DFT results

With MACE-MPA-0 (machine-learned potential), we obtain for Mg_Zn⁰ in Au4MgScZn2 (R-3m) (vs. pure elements, 32 atoms/cell) a formation energy E_f of -0.59 eV.